Computed values

| Crystal | Theory | Density of electronic states g(E) within roughly 0.4 eV on either side of the Fermi level [states/eV per atom] |
|---|---|---|
| C16 Al2Cu | LDA | 0.338 |